DFT results

Crystal, Symmetry, System, Functional, Remark, Result
BiTeI, No. 186, "Se-for-I substitution, 1-in-8 replacement", PBEsol+D3(BJ), "doubtful: the moment doesn't fit the electron count, so bands are partly filled on this k-mesh", total spin moment per cell 0.810 μB; maximum local spin moment 0.123 μB
GaAlP2, P-4m2, "(100) surface, 13.6 Å film", PBE, -, mean nearest-neighbour (NN) spacing 2.363 angstrom; slab thickness between the outermost nuclei 12.10 angstrom; closest atom–atom distance 2.333 angstrom
Hf3P2Se3, P-62m, -, PET-OMat-S (machine-learned potential), -, ΔE_f -0.9 eV atom⁻¹
CsReN2F2, No. 15, -, PBEsol, -, computed band gap E_g 1.1 eV